Simulation summary

HSE gives Sr2CaIn2As4 [C2/m] a mixing energy relative to Sr3In2As4 and Ca3In2As4 in the C2/m structure of -2.875 meV per atom.